DFT results

Task: estimate the r²SCAN+rVV10 with HSE06 band edges result for a Ga-for-Ge substitution in GeO in Pca2₁, no. 29 (remark: further charges may be stable).
Answer: (-/0) thermodynamic transition level above the valence band edge 1.00 eV and (-/0) thermodynamic transition level below the conduction band edge 1.72 eV